Tm on InGaAs2(001) was studied in r2SCAN meta-GGA, where its interface energy equals -3.85 J m-2. Within r2SCAN meta-GGA, Si(110) contacted by Ti₃SiC₂ is found to have an interface energy of 0.887 J m-2. Within r2SCAN meta-GGA, GaAs(001) contacted by α-FeSi₂ is found to have an interface energy of 2.04 J m-2. Within r2SCAN meta-GGA, Si(111) contacted by Ti₅Si₃ is found to have an interface energy of 1.16 J m-2.